RPA@r2SCAN predicts that fcc Mo has an energy relative to bcc of 454.8 meV atom⁻¹. GFN1-xTB (tight binding) gives Nb in Fd-3m an energy relative to bcc of 229.9 meV atom⁻¹. PET-OMat-S+D3(BJ) (machine-learned potential) predicts that Xe in Fmmm has an energy relative to bcc of 7.25 meV atom⁻¹. RPA@r2SCAN predicts that hcp Li in P63/mmc (remark: doubtful: it includes the strain energy of another functional's geometry) has an energy relative to bcc of -8.39 meV atom⁻¹.